With r2SCAN meta-GGA, we obtain for ScZr3MoTc7 (Pmm2) a shear modulus of 92 GPa and a Young's modulus E of 239 GPa.
With r2SCAN meta-GGA, we obtain for wurtzite BeTe (P63mc) a shear modulus of 42 GPa and a Young's modulus E of 103 GPa.
Calculations on ZnCs2Br4 (Pnma) with r²SCAN+rVV10 yield a shear modulus of 7 GPa and a Young's modulus E of 18 GPa.
Calculations on SnZnP2 (P-4m2) with r2SCAN meta-GGA yield a shear modulus of 44 GPa and a Young's modulus E of 110 GPa.
Calculations on CrWO4 (C2/m) with r2SCAN meta-GGA yield a shear modulus of 129 GPa and a Young's modulus E of 332 GPa.
With r²SCAN+U, we obtain for MnFe2O5 (Cmcm) a shear modulus of 78 GPa and a Young's modulus E of 206 GPa.
Calculations on Na4CaFe3(PO4)4 (P-1) with r²SCAN+U yield a shear modulus of 46 GPa and a Young's modulus E of 118 GPa.
Calculations on NaCs2P3O6S3 (P2_13) with r2SCAN meta-GGA yield a shear modulus of 8 GPa and a Young's modulus E of 21 GPa.
With r2SCAN meta-GGA, we obtain for CuPd2Ir3O6 (P-3m1) a shear modulus of 49 GPa and a Young's modulus E of 137 GPa.
Calculations on DyCsSb2Te5 (Pnma) with r²SCAN+rVV10 yield a shear modulus of 14 GPa.
Calculations on MgIn2Ga2O7 (P63mc) with r2SCAN meta-GGA yield a shear modulus of 72 GPa and a Young's modulus E of 192 GPa.
With r2SCAN meta-GGA, we obtain for VAlO4 (Cmcm) a shear modulus of 76 GPa and a Young's modulus E of 188 GPa.
Calculations on CoFeO4H2 (C2/m) with r²SCAN+rVV10 yield a shear modulus of 54 GPa and a Young's modulus E of 142 GPa.
With r2SCAN meta-GGA, we obtain for Hf4B2BiS (P-6m2) a shear modulus of 89 GPa and a Young's modulus E of 219 GPa.
Calculations on Ba2Hf2O2F10 (C2/m) with r²SCAN+rVV10 yield a shear modulus of 29 GPa and a Young's modulus E of 75 GPa.
Calculations on AlGe2Si2As (Pmn2_1) with r²SCAN+rVV10 yield a shear modulus of 56 GPa and a Young's modulus E of 137 GPa.
With r2SCAN meta-GGA, we obtain for HfZr2TiPt4 (P1) a shear modulus of 56 GPa and a Young's modulus E of 154 GPa.
Calculations on KCaWReO8 (I41/a) with r2SCAN meta-GGA yield a shear modulus of 20 GPa and a Young's modulus E of 51 GPa.
With r2SCAN meta-GGA, we obtain for MoTaGaO6 (P4_2nm) a shear modulus of 120 GPa and a Young's modulus E of 310 GPa.
Calculations on Sr3AgHBrF3 (Pmmn) with r2SCAN meta-GGA yield a shear modulus of 16 GPa and a Young's modulus E of 41 GPa.
Calculations on NaCaIn4N4 (P2/m) with r²SCAN+rVV10 yield a shear modulus of 46 GPa and a Young's modulus E of 119 GPa.
With r²SCAN+U, we obtain for Ti2O3 (Immm) a shear modulus of 81 GPa and a Young's modulus E of 213 GPa. In experiments on Ti2O3 (R-3c), the shear modulus is 94.5 GPa.
Calculations on YMg3N3 (P63/mmc) with r2SCAN meta-GGA yield a shear modulus of 95 GPa and a Young's modulus E of 230 GPa.
With r²SCAN+rVV10, we obtain for Chevrel-phase Mo3S4 a shear modulus of 31 GPa and a Young's modulus E of 82 GPa.
Calculations on K4BaU3O12 (Fmm2) with r²SCAN+rVV10 yield a shear modulus of 26 GPa and a Young's modulus E of 69 GPa.
Calculations on Mg2Cu3Zn (P63/mmc) with DFT (PBEsol) yield a shear modulus of 46 GPa and a Young's modulus E of 119 GPa.
Calculations on BaZn4Sc2O8 (P2/m) with r2SCAN meta-GGA yield a shear modulus of 53 GPa and a Young's modulus E of 140 GPa.
Calculations on Cu3AgNa2O6 (C2/m) with r²SCAN+U yield a shear modulus of 29 GPa and a Young's modulus E of 75 GPa.
With r²SCAN+U, we obtain for Ti2Cu3Na6GeO12 (P-1) a shear modulus of 69 GPa and a Young's modulus E of 173 GPa.
With r²SCAN+U, we obtain for PtFeKO4 (P2_1/m) a shear modulus of 34 GPa and a Young's modulus E of 89 GPa.
Calculations on MoTe2 (R-3m) with r²SCAN+rVV10 yield a shear modulus of 23 GPa and a Young's modulus E of 57 GPa.
With r2SCAN meta-GGA, we obtain for Cu2CaNaH6 (P4/mmm) a shear modulus of 46 GPa and a Young's modulus E of 115 GPa.